AuCuIn4 [I422], (100) surface, 6.8 Å film by PBEsol -> mean nearest-neighbor separation 2.722 Å, extent of the slab's atomic coordinates along the surface normal 5.602 Å, closest atom–atom distance 2.658 Å
Ge5S2Te3 [Cm], (010) surface, 6.0 Å film by HSE06@PBE -> computed smallest direct gap 0.950 eV
ordered Ge₀.₅Si₂Sn₀.₅C₂ [R3m, #160] by MS2 (remark: doubtful: it includes the strain energy of another functional's geometry) -> heat of formation 0.30 eV per atom
(112̄0)-oriented GaAgCaSb₂ surface [P3m1, #156], 6.8 Å thick film by PBEsol (remark: doubtful: the gap is so narrow that the bands may be crossed or inverted) -> computed smallest direct gap 0.286 eV
MoTiSrBa₂O₈ [R3m, #160] by PET-MAD-S 1.6 (machine-learned potential) (remark: doubtful: the cell and its end members may not have kept one structure) -> energy relative to the composition-weighted average of Ba₃TiMoO₈ and Sr₃TiMoO₈ in their R3m forms 13.75 meV/atom
Li2SbAsO6 [R3] by SevenNet-l3i5 (machine-learned potential) -> volume per atom 10.9 Å³ per atom
2H-WTe₂, two-dimensional (2D) nanosheet, 2-layer by HSE06@PBE -> IP 4.77 eV
rutile IrO₂, V_O⁰ defect, cell size N_atoms = 24 by PBE -> average outward movement of the atoms coordinating the defect site -0.127 Å, maximum change in position of a host atom 0.198 Å
SnTiS₃Se [P3m1, #156], V_S⁰ defect (site 2 of 3), 24-atom host supercell, chemical potentials taken from the elemental phases by r2SCAN (remark: doubtful: it includes the strain energy of another functional's geometry) -> ΔE_f 2.79 eV
PtBaSi₃ [I4mm, #107] by r2SCAN+rVV10 -> computed band gap 0.00 eV; vs experimental value: band gap = 0 eV (BaNiSn3 type, a metal, no gap)
LiSc2Pt [Fm-3m], (110) surface, 4.6 Å film by PBEsol -> surface energy 1.28 J m-2
ordered SnSe₀.₅Te₀.₅ [C2/m, #12] by PBEsol -> lattice parameter a 14.38 Å, lattice constant b 4.322 Å, lattice parameter c 7.418 Å, theoretical density 6.487 g/cm3, mean nearest-neighbor separation 3.015 Å, lattice parameter β (conventional cell) 99.55 degrees
Cu [Fm-3m], (111) surface, 4.1 Å film by EAM (force field) -> surface energy 1.24 J m-2; vs experimental value: Cu (Fm-3m): mean surface energy = 1.7 J/m² (solid-vapor)
AsSbBr3I3, sheet by r2SCAN (remark: doubtful) -> CBM depth below vacuum 3.90 eV
rock-salt TiN [Fm-3m], (110) surface, 7.4 Å film by PBE -> electronic DOS in a window of about ±0.2 eV centered on the Fermi energy 0.496 states/eV per atom
(110)-oriented chalcopyrite CdGeP₂ surface, 6.1 Å thick film by r2SCAN -> computed smallest direct gap 0.756 eV; vs experimental value: bulk CdGeP2 (chalcopyrite, I-42d): band gap = 1.8 eV (298 K)
(110)-oriented face-centered cubic Co surface, 8.7 Å thick film by PBE -> surface energy 2.44 J m-2; vs experimental value: Co (Fm-3m): mean surface energy = 2.282 J/m² (high temperature, near melting point)
PdSe₂ [Pa3̄, #205] by r2SCAN -> theoretical density 7.240 g/cm3, mean nearest-neighbor separation 2.466 Å, lattice parameter a 6.236 Å, mean separation ⟨d⟩ between selenium and its 4 closest neighbors 2.560 Å; vs experimental value: PdSe2 (distorted pyrite-type orthorhombic, Pbca): density = 6.77 g/cm³
ordered CsPbCl₁.₅IBr₀.₅ [Pmmm, #47] by MACE-MPA-0 (machine-learned potential) -> heat of formation -1.44 eV per atom
TaHfC₂ [P4/mmm, #123] by PBE -> electronic DOS in a window of about ±0.2 eV centered on the Fermi energy 0.265 states/eV per atom, average Fermi velocity 8.086 10⁵ m/s
(110)-oriented ThBaTe₄ surface [C2/m, #12], 11.4 Å thick film by r2SCAN -> CBM depth below vacuum 3.57 eV
SiC₃ [Cm, #8] by Tersoff (force field) -> volume per atom 8.9 Å³ per atom
α-MoO₃ [Pnma, #62], two-dimensional (2D) nanosheet, 2-layer by optB88-vdW -> CBM depth below vacuum 7.00 eV; vs experimental value: MoO3 (Pnma): electron affinity = 6.4 eV
emplectite BiCuS₂ by r2SCAN -> computed band gap 0.77 eV; vs experimental value: band gap = 1.65 eV (approximate value)
ordered Hf₀.₇₅Zr₀.₂₅S₁.₅Se₀.₅ [Cm, #8], I_S defect (site 5 of 6), 1 in every 12 substituted by PBE+D3(BJ) (remark: doubtful) -> net magnetic moment of the simulation cell (spin only) 0.158 μ_B, largest local magnetic moment (spin contribution) 0.025 μ_B
Mg3ZnO4 [Cmmm] by PBE -> computed widest DOS gap near the Fermi level E_F 3.460 eV, computed energy gap between occupied and unoccupied states 3.460 eV
(010)-oriented BiSb₃Se₂Te₄ surface [Cm, #8], 4.2 Å thick film by PBE -> CBM depth below vacuum 3.51 eV
HfSn2SiO8 [Cmmm], Cl substituting for O (next to 1 Si), 1 in 16 by PBEsol -> lattice parameter a 6.796 Å, lattice constant b 6.463 Å, lattice parameter c 6.325 Å, average distance from the dopant site to its nearest neighbor 2.355 Å, volumetric strain based on volume per atom 4.528 %
NiAl4 [I4/m], (110) surface, 13.0 Å film by PBEsol -> vacuum work function 4.46 eV
Ta₄ScLuY₂O₁₆ [C2, #5] by LDA -> theoretical density 8.361 g/cm3, mean nearest-neighbor separation 1.952 Å, lattice parameter a 7.531 Å, lattice constant b 10.65 Å, lattice parameter c 6.825 Å, lattice parameter β (conventional cell) 92.32 degrees
SnTiSr₂O₆ [I4/m, #87] by r2SCANh (remark: doubtful: it includes the strain energy of another functional's geometry) -> energy relative to the composition-weighted average of SrTiO₃ and SrSnO₃ in their I4/mcm forms 3.557 meV/atom
luzonite-type In₀.₂₅Ga₀.₇₅P by GFN1-xTB (tight binding) -> energy relative to the composition-weighted average of InP and GaP in their F4̄3m forms -98.55 meV/atom